Crystal; Case; Method; Remark; Result
the reaction Al(CH3CH(CH2)CH3)(iPr-amd)* → Al(CH3CH(CH2)CH3)* + iPr-amd* on Al-terminated Ni2Al3(10-11); iPr-amd: N,N'-diisopropylacetamidinate; rev-vdW-DF2; this method puts whole depositions too far uphill; reaction energy E_rxn, non-interacting separate adsorbates -0.12 eV
N(CH3)2* → CH3NCH2* + H* on Pt(111); -; RPBE//rev-vdW-DF2; not checked against measurements; reaction energy E_rxn, non-interacting separate adsorbates -0.33 eV
the reaction Ti(CH3)Cl* → TiCl* + CH3* on Al-terminated Al3Ti(110) precovered with 5.7 Al(CH3) per nm²; 1.4 nm² cell; r2SCAN+rVV10//rev-vdW-DF2; "this method puts whole depositions too far uphill; the layer rearranges into a lower form than its reference; the layer has a lower arrangement that the search missed; the search may have missed a lower arrangement of the layer"; reaction energy E_rxn, non-interacting separate adsorbates -0.04 eV
*C2H5 + *O → *CH3CH + *OH on Ir(100); -; r2SCAN+rVV10//rev-vdW-DF2; not checked against measurements; reaction energy E_rxn, non-interacting separate adsorbates -0.62 eV
a-InGaZnO4 (6.9 OH/nm²); reaction O-H* + Zr(NEtMe)4 → O-Zr(NEtMe)3* + HNEtMe (first ligand exchange), in-plane supercell area of 1.16 nm²; r2SCAN+rVV10; "not checked against measurements; one patch of a glass that a learned potential made; the path is probably at a poor site"; "ΔE from infinitely separated reactants to infinitely separated products -2.10 eV; reaction energy from isolated reactants to adsorbed products (before desorption) -2.32 eV; ΔE_des (gaseous product) 0.21 eV"
surface reaction cyclo[CH(SiCl3)CHCHCHCH](ads) → Cp(ads) + SiCl3(ads) on Si-terminated HfSi(210) (b < c < a setting); -; r2SCAN+rVV10//rev-vdW-DF2; not checked against measurements; reaction energy E_rxn, non-interacting separate adsorbates -2.04 eV
C–SiCl2 bond scission in cyclo[CH(SiCl2)CHCHCHCH]* giving (Cp)* + SiCl2* on Mo/Si-terminated tetragonal MoSi2(110); -; RPBE//rev-vdW-DF2; not checked against measurements; reaction energy E_rxn, non-interacting separate adsorbates 0.41 eV
ZrSiO4 glass; reaction Zr-O + NH3 → Zr-NH2 + H-O of one molecule with one Zr-O bond, one typical site: 2.24 Å bond, attacked Zr with 6 O neighbors, leaving O with 1 Si and 2 Zr neighbors, angles to the bond 106° and 129°; PBE0-D3(BJ) on r2SCAN+rVV10 geometries; "the same calculation in r2SCAN+rVV10 missed its lab check on reaction energies; a learned potential made the glass; other bonds change too; the search is unsure in glasses with a metal; the attacked bond doesn't fully break"; reaction energy relative to the gas-phase molecule and the pristine glass (negative = exothermic) 1.16 eV
uncovered W(110) surface; "reaction NMe2* → MeN=CH2* + H* (ligand's decomposition on a metal; following HNMe2 → NMe2* + H), A = 1.13 nm² per surface cell"; r2SCAN+rVV10; not checked against measurements; "reaction energy -0.99 eV; ΔEr (product at best site found) -1.12 eV"
OH-terminated α-cristobalite SiO2(101) with 4.9 OH nm⁻² as single silanols; "reaction O-AlEt(OH)* + H2O → O-Al(OH)2* + C2H6 (co-reactant's ligand exchange; following O-H* + AlEt3 → O-AlEt2* + C2H6 and then O-AlEt2* + H2O → O-AlEt(OH)* + C2H6; the grafted Al is bonded to one O and one OH of the surface), in-plane supercell area of 1.63 nm²"; HSE06-D3(BJ)//r2SCAN+rVV10 with a ωB97M-V cluster correction; not checked against measurements; "ΔE from infinitely separated reactants to infinitely separated products -1.53 eV; reaction energy from isolated reactants to adsorbed products (before desorption) -1.81 eV; ΔE_des (gaseous product) 0.29 eV"
reaction CHCHCHCHCHCCHCH* → CHCHCCHCH* + CHCHCH* on Al/Cu-terminated η2-CuAl(001) (axes b < c < a); -; rev-vdW-DF2; not checked against measurements; reaction energy E_rxn, non-interacting separate adsorbates -0.22 eV
reaction Al(EtCp)Cl* → Al(EtCp)* + Cl* on Al/Ru-terminated RuAl(110); -; r2SCAN+rVV10//rev-vdW-DF2; "this method puts whole depositions too far uphill; an adsorbate's ring lies on the surface, and has nearly left its metal; the slab's lower magnetic state isn't used"; reaction energy E_rxn, non-interacting separate adsorbates 0.23 eV
reaction SiHCl3* → SiHCl2* + Cl* on Si-terminated PtSi(011) (axes b < a < c) precovered with 6.3 Cl per nm²; in-plane cell area 1.58 nm²; RPBE//rev-vdW-DF2; "not checked against measurements; the layer rearranges into a higher form than its reference, and a lower one may exist"; reaction energy E_rxn, non-interacting separate adsorbates 2.18 eV
reaction HfH(cyclo[CCHCHCHCH])(NH)* → HfH(NH)* + cyclo[CCHCHCHCH]* on Hf/N-terminated HfN(100); -; r2SCAN+rVV10//rev-vdW-DF2; this method puts whole depositions too far uphill; reaction energy E_rxn, non-interacting separate adsorbates 1.53 eV
dimerized Si(100)-(2×1) with one terminal Si-I bond per dimer atom; etch step (*Si)2(*SiI)SiI + H(g) → Si-H-Si, with the radical bridging the two atoms whose bond has parted (H• breaking the Si-Si back bond), simulation cell of 1.18 nm²; RPBE//r2SCAN+rVV10; "not checked against measurements; includes the strain of a crowded layer"; product energy relative to the separated reactants -0.91 eV
HCOOH* → COOH* + H* on Rh(111) with 2.5 nm⁻² of preadsorbed N,N'-dimethylacetamidinate; 1.57 nm² cell, Me-amd: N,N'-dimethylacetamidinate; r2SCAN+rVV10//rev-vdW-DF2; "not checked against measurements; the slab's lower magnetic state isn't used"; reaction energy E_rxn, non-interacting separate adsorbates -1.00 eV
amorphous Si2N2O with 1.7 NH2, 3.4 OH and 3.4 NH per nm²; reaction NH2* + H2O → OH* + NH3 (surface group's replacement), in-plane supercell area of 1.18 nm²; rev-vdW-DF2//r2SCAN+rVV10; "not checked against measurements; its edge-sharing tetrahedra may be unusually reactive; one patch of a glass that a learned potential made"; "ΔE from infinitely separated reactants to infinitely separated products -0.23 eV; reaction energy from isolated reactants to adsorbed products (before desorption) -0.47 eV; ΔE_des (gaseous product) 0.24 eV"
reaction AlH2(Cp)* → AlH2* + (Cp)* on Al-terminated NiAl(100); -; RPBE//rev-vdW-DF2; "this method puts whole depositions too far uphill; an adsorbate's ring lies on the surface, and has nearly left its metal"; reaction energy E_rxn, non-interacting separate adsorbates -0.63 eV
β-Si3N4(0001) with surface group densities of 6.0 nm⁻² for NH2 and 6.0 nm⁻² for NH; "etch step (*N)2(*NH)Hf(NH2) + HCl(g) → (*N)2(*NH)HfCl + NH3(g) (HCl replacing NH2; Hf in place of the reacting Si atom; the site also has a dative bond to *NH), simulation cell of 1.50 nm²"; RPBE//r2SCAN+rVV10; not checked against measurements; "relative energy of the separated products (separated reactants = 0) -1.42 eV; reaction energy from separated reactants to adsorbed products -1.50 eV; E_des of the gaseous product 0.08 eV"
the reaction SiBr2I2* → SiBrI2* + Br* on Si-terminated ZrSi2(021) (axes c < a < b); -; rev-vdW-DF2; not checked against measurements; reaction energy E_rxn, non-interacting separate adsorbates -1.68 eV
bare In0.5Ga0.5As(110); "etch step *AsH2 + *AsH → *As + AsH3(g) (AsH3 forming from AsH2 and a neighbouring AsH; once the site has reacted with 3 HCl), 1.46 nm² cell"; r2SCAN+rVV10; "not checked against measurements; the alloy is an ordered stand-in; the initial surface may have a lower form; the product's form varies between like surfaces"; ΔE to the adsorbed products, before desorption 0.78 eV
a-Si:H with C_H = 10 at.% (simulation cell: H12Si108); reaction Si-Si + HBr → Si-Br + H-Si of one molecule with one Si-Si bond, one scissile bond of 2.33 Å, chosen for a low-energy TS, Si under attack linked to 4 Si, leaving-group Si linked to 4 Si at 89°, 111° and 134° to the scissile bond; r2SCAN on r2SCAN+rVV10 geometries; "the same calculation in r2SCAN+rVV10 missed its lab check on reaction energies; a learned potential made the glass; other bonds change too; some cells of the glass have a lower form; the attacked bond doesn't fully break"; reaction energy relative to the gas-phase molecule and the pristine glass (negative = exothermic) -0.05 eV
reaction Ni(cyclo[CCHCHCHCH])(Cp)* → Ni(Cp)* + cyclo[CCHCHCHCH]* on Ni/Si-terminated NiSi(010) (axes b < a < c); -; r2SCAN+rVV10//rev-vdW-DF2; "this method puts whole depositions too far uphill; an adsorbate's ring lies on the surface, and has nearly left its metal"; reaction energy E_rxn, non-interacting separate adsorbates -0.67 eV
otherwise H-covered 4H-SiC(11-20); "reaction C2H2(g) → C2H2* (addition to dangling bonds; one C atom bonds to each site) at two top atoms that face each other across a trough (bare Si and bare C), 1.07 nm² cell"; r2SCAN+rVV10; not checked against measurements; reaction energy from separated reactants to product -4.84 eV
the reaction CH3CH2OH* → CH3CH2O* + H* on Mo(110) precovered with 1.7 PhEt per nm²; 1.75 nm² cell, PhEt: ethylbenzene; RPBE//rev-vdW-DF2; "not checked against measurements; the search may have missed a lower arrangement of the layer"; reaction energy E_rxn, non-interacting separate adsorbates -1.32 eV
bare Al2O3(0001) (α phase); "reaction SiH3* → SiH2* + H* (further dissociation; following SiH3(NiPr2) → SiH3* + NiPr2*; the grafted Si is bonded to one O of the surface), A = 1.37 nm² per surface cell"; ωB97M-V//r2SCAN+rVV10; not checked against measurements; "reaction energy -0.49 eV; ΔEr (product at best site found) -0.98 eV"
surface reaction SiH2Cl2(a) → SiHCl2(a) + H(a) on the Si termination of NbSi2(10-12) in the presence of 13.7 preadsorbed Si atoms per nm²; in-plane cell area 1.53 nm²; RPBE//rev-vdW-DF2; "not checked against measurements; the surface itself rearranges; the layer has a lower arrangement that the search missed"; reaction energy E_rxn, non-interacting separate adsorbates -0.98 eV
Langmuir–Hinshelwood step H2O* + F* → HF* + OH* on the (0001) surface of Ru precovered with 11.8 F per nm²; in-plane cell area 1.02 nm²; rev-vdW-DF2; "not checked against measurements; an adsorbed state may be short-lived"; reaction energy E_rxn, non-interacting separate adsorbates 0.42 eV
elementary step H2O(ads) + I(ads) → HI(ads) + OH(ads) on D023-ZrAl3(110) (Al termination); -; r2SCAN+rVV10//rev-vdW-DF2; not checked against measurements; reaction energy E_rxn, non-interacting separate adsorbates 0.59 eV
CuCl(110) facet; ligand transfer Cl* + Zn(C2H5)2 → C2H5* + ZnCl(C2H5), which hands C2H5 to a top Cu atom (originally bonded to 3 Cl), surface area of 1.60 nm² per cell; HSE06-D3(BJ)//r2SCAN+rVV10; "not checked against measurements; other bonds change too; the product has a lower form; the whole slab distorted, so it may not be the real surface"; "ΔEr from isolated reactants to desorbed products 1.21 eV; E_des(product) 1.26 eV"
otherwise hydrogen-covered germanium (110) surface; "reaction GeH3* + H* → GeH2* + H2(g) (elimination from an adsorbed fragment; the group's H leaves with the other site's H) at two bonded surface atoms (Ge-GeH3 and Ge-H), A = 1.36 nm² per surface cell"; HSE06-D3(BJ)//r2SCAN+rVV10; not checked against measurements; energy of reaction to the separated products, best of the sites examined 1.55 eV
surface reaction CH2CNCCH_ads → CHCN_ads + CH2C_ads at the Co/Si-terminated (110) surface of CoSi2; -; optB88-vdW//rev-vdW-DF2; not checked against measurements; reaction energy E_rxn, non-interacting separate adsorbates 0.16 eV